Calculated properties

transfer of one oxygen atom from HCOOH* to the surface, leaving CHOH*, on Ru(10-15) initially covered with 1.8 EtCp groups/nm², 1.69 nm² cell | rev-vdW-DF2 (remark: this method missed its lab check on clean surfaces' barriers) | Ea,rev (from separately adsorbed products): 1.69 eV